According to r2SCAN, the (101) surface of BaCo2N2 in I4/mcm (7.5 Å film) has a density of states within about 0.2 eV of the Fermi energy of 0.453 states/eV per atom.
According to HSE06, the intermetallic Ru6Pt (100) surface in C2/m, no. 12 (d_slab = 13.3 Å) has a density of states within about 0.2 eV of the Fermi energy of 0.875 states/eV per atom.
At the PBEsol level, the yttrium palladium telluride Y5PdTe4 in I4/m, no. 87 shows a density of states within about 0.2 eV of the Fermi energy of 0.709 states/eV per atom, a Hill shear modulus of 31.10 GPa, an isotropic Young's modulus in the Voigt–Reuss–Hill (VRH) scheme of 80.56 GPa, an elastic stiffness constant C11 of 132.1 GPa, an elastic stiffness constant C12 of 39.66 GPa and an elastic stiffness constant C13 of 22.55 GPa.
According to r2SCAN, the La2PTe (11-20) surface in R3m, no. 160 (d_slab = 4.2 Å) has a density of states within about 0.2 eV of the Fermi energy of 0.691 states/eV per atom.
According to PBEsol, the intermetallic MgHfNiCu (110) surface in F-43m, no. 216 (d_slab = 4.4 Å) has a density of states within about 0.2 eV of the Fermi energy of 0.858 states/eV per atom.
According to r2SCAN+rVV10, intermetallic Pd2In in C2/m, no. 12 has a density of states within about 0.2 eV of the Fermi energy of 0.273 states/eV per atom.
According to HSE12s, the intermetallic BaBi3 (311) surface in Pm-3m, no. 221 (d_slab = 4.6 Å) has a density of states within about 0.2 eV of the Fermi energy of 0.469 states/eV per atom.
At the r2SCAN level, the intermetallic Zr2AgIn (110) surface in P4/mmm, no. 123 (d_slab = 4.4 Å) shows a density of states within about 0.2 eV of the Fermi energy of 1.420 states/eV per atom.
According to HSE12s, the intermetallic CoCu8 (001) surface in I4/mmm, no. 139 (d_slab = 5.3 Å) (remark: doubtful) has a density of states within about 0.2 eV of the Fermi energy of 0.334 states/eV per atom.
At the rev-vdW-DF2 level, the (100) surface of lanthanum iridium tin antimonide LaIr2SnSb in P4/nmm, no. 129 (d_slab = 4.4 Å) (remark: doubtful) shows a density of states within about 0.2 eV of the Fermi energy of 0.476 states/eV per atom.
At the r2SCAN+SOC level, ordered CoGa0.5Al0.5 in Fm-3m, no. 225 shows a density of states within about 0.2 eV of the Fermi energy of 0.493 states/eV per atom.
According to r2SCAN, the intermetallic TaW2Mo (110) surface in Fm-3m, no. 225 (d_slab = 6.7 Å) has a density of states within about 0.2 eV of the Fermi energy of 0.973 states/eV per atom.
According to LDA, the magnesium platinum silicide MgPt2Si2 in C2/m, no. 12 has a density of states within about 0.2 eV of the Fermi energy of 0.278 states/eV per atom.
According to r2SCAN+SOC, intermetallic Au4Cu in I4/mmm, no. 139 has a density of states within about 0.2 eV of the Fermi energy of 0.271 states/eV per atom.
At the HISS level, intermetallic Zr2Co2Al in Immm, no. 71 shows a density of states within about 0.2 eV of the Fermi energy of 0.517 states/eV per atom.
According to PBEsol, the (110) surface of lithium calcium germanide Li2CaGe in Fm-3m, no. 225 (d_slab = 11.6 Å) has a density of states within about 0.2 eV of the Fermi energy of 0.254 states/eV per atom.